Simulation summary

Rb2PdO2 (rubidium palladium oxide) (Immm), (010) facet, 9.2 Å film by r²SCAN -> ionization potential 2.97 eV